Computed values

r²SCAN gives orthorhombic Ga2Se3 (space group Imm2) a calculated density of 4.946 g/cm³, a mean nearest-neighbour distance of 2.382 Å, a lattice parameter a of 3.856 Å, a lattice parameter b of 11.65 Å, a unit-cell edge length c of 5.627 Å and a mean radius of the first coordination shell around the selenium site of 2.428 Å.
r²SCAN predicts that trigonal Ti3VAl2C2 (space group No. 156) has a calculated density of 4.258 g/cm³, a mean nearest-neighbour distance of 2.259 Å, a lattice parameter a of 3.006 Å, a unit-cell edge length c of 13.58 Å and an avg. NN distance at the V site (3 neighbors) of 2.042 Å.
r²SCAN predicts that monoclinic PtPdPb (space group No. 12) has a calculated density of 15.29 g/cm³, a mean nearest-neighbour distance of 2.807 Å, a lattice parameter a of 9.894 Å, a lattice parameter b of 4.093 Å, a unit-cell edge length c of 5.642 Å and a lattice parameter β (conventional cell) of 104.7 °.
r²SCAN gives tetragonal ZnScZr2 (space group No. 99) a calculated density of 5.750 g/cm³, a mean nearest-neighbour distance of 2.964 Å, a lattice parameter a of 3.237 Å, a unit-cell edge length c of 8.071 Å and an avg. NN distance at the Zn site (12 neighbors) of 3.012 Å.